monoclinic Ba$_8$Pd$_4$S$_3$Te (C2/m) | GGA-PBEsol | mixing energy relative to Ba$_2$PdS and Ba$_2$PdTe in the Imma structure 13.12 meV/atom